At the PBEsol level, the (100) surface of Ni2Cu3 (C2/m) (7.2 Å film) shows a surface energy of 2.40 J/m2.

According to PBEsol, a (11-20)-oriented ordered Zr0.5Ti0.5N surface (R-3m, no. 166) (4.7 Å slab) has a surface energy of 2.96 J/m2.

At the PBE level, a (10-11)-oriented cobalt aluminide surface (R-3m, no. 166) (7.0 Å slab) shows a surface energy of 1.25 J/m2.

At the SevenNet-l3i5 (machine-learned potential) level, a (010)-oriented CoMnP surface (Pnma, no. 62) (3.4 Å slab) shows a surface energy of 2.03 J/m2.

According to PET-OMat-S (machine-learned potential), a (100)-oriented Al2GaAs3 surface (I-4m2, no. 119) (4.0 Å slab) has a surface energy of 0.53 J/m2.

According to PBE, a (010)-oriented MoHfP2 surface (Imm2, no. 44) (6.8 Å slab) has a surface energy of 2.02 J/m2.

At the MACE-MPA-0 (machine-learned potential) level, a (001)-oriented rhodium metal surface (5.7 Å slab) shows a surface energy of 2.32 J/m2.

According to MACE-MPA-0 (machine-learned potential), a (010)-oriented NiCoRu surface (P2_1/m, no. 11) (3.8 Å slab) has a surface energy of 2.47 J/m2.

According to PET-MAD-S 1.6 (machine-learned potential), the (100) surface of Mg2CaSn2S5 (I4/mmm) (6.0 Å film) has a surface energy of 0.78 J/m2.

At the BLYP level, a (110)-oriented beta-gallium(III) nitride surface (11.2 Å slab) shows a surface energy of 1.52 J/m2.

According to PET-OMAD-S (machine-learned potential), the (11-20) surface of Si2CGe (P3m1) (5.2 Å film) has a surface energy of 0.74 J/m2.

According to PET-OMAD-S (machine-learned potential), the (100) surface of TaAs2 (C2/m) (16.2 Å film) has a surface energy of 1.57 J/m2.

At the PBE level, a (0001)-oriented alpha-quartz germania surface (11.2 Å slab) (remark: doubtful: it includes the strain energy of another functional's geometry) shows a surface energy of 1.05 J/m2.

According to MS2, a (0001)-oriented hcp aluminum surface (P6_3/mmc, no. 194) (4.7 Å slab) (remark: doubtful: it includes the strain energy of another functional's geometry) has a surface energy of 0.91 J/m2. Experimentally, Al (Fm-3m) has a mean surface energy of 0.98 J/m² (crystal-vapor).

At the PBEsol level, a (100)-oriented monoclinic gallium(III) oxide surface (11.9 Å slab) shows a surface energy of 0.60 J/m2.

At the non-SCC DFTB (tight binding) level, a (10-10)-oriented silicon carbide surface (P6_3/mmc, no. 194) (9.9 Å slab) shows a surface energy of 1.43 J/m2. Experimentally, SiC (phase not stated) has a mean surface energy of 2.8 J/m² (ceramic).

According to PBE, a (010)-oriented Ti2W3NbC6 surface (C2/m, no. 12) (13.8 Å slab) (remark: doubtful: it includes the strain energy of another functional's geometry) has a surface energy of 2.87 J/m2.

At the WC level, a (10-10)-oriented In6AsP2Sb3 surface (P31m, no. 157) (20.1 Å slab) (remark: doubtful: it includes the strain energy of another functional's geometry) shows a surface energy of 0.39 J/m2.

According to r2SCAN, a (11-20)-oriented δ′-niobium mononitride surface (7.5 Å slab) has a surface energy of 2.85 J/m2.

At the SevenNet-l3i5 (machine-learned potential) level, a (0001)-oriented trigonal tellurium surface (8.0 Å slab) shows a surface energy of 0.19 J/m2.

According to SevenNet-l3i5 (machine-learned potential), a (010)-oriented NiCoGeSi surface (Pmc2_1, no. 26) (17.2 Å slab) has a surface energy of 1.76 J/m2.

According to MACE-MPA-0 (machine-learned potential), a (001)-oriented rock-salt indium(III) phosphide surface (11.1 Å slab) has a surface energy of 0.23 J/m2. As measured, InP (F-43m) has a surface energy of 0.86 J/m² ((110) face, fracture surface energy).

At the PBE level, a (100)-oriented CdCoAs surface (P4/nmm, no. 129) (10.0 Å slab) (remark: doubtful: it includes the strain energy of another functional's geometry) shows a surface energy of 0.63 J/m2.

According to r2SCAN, a (11-20)-oriented ordered InP0.6As0.4 surface (R3m, no. 160) (6.4 Å slab) (remark: doubtful: it includes the strain energy of another functional's geometry) has a surface energy of 0.69 J/m2.